Computed values

When an O vacancy holding one H in amorphous In-La oxide (In:La = 5:1) (charge +1, with H bonded to In at 1.93 Å, In at 1.97 Å, La at 2.80 Å, and 2.82 Å from the nearest O) is calculated with r2SCAN (remark: a learned potential made the glass; this method's wavenumbers just missed their lab check), the highest-frequency H vibrational mode (harmonic) is 1383 cm⁻¹ and the net atomic charge of H from Bader analysis is -0.50 e.
When an O vacancy holding one H in amorphous In-Si oxide (In:Si = 5:1) (total charge -1, r(H–In)₁ = 1.97 Å, r(H–In)₂ = 2.01 Å, r(H···O) = 2.54 Å to the nearest O) is calculated with r2SCAN (remark: a learned potential made the glass; this method's wavenumbers just missed their lab check), the highest-frequency H vibrational mode (harmonic) is 1132 cm⁻¹ and the net atomic charge of H from Bader analysis is -0.50 e.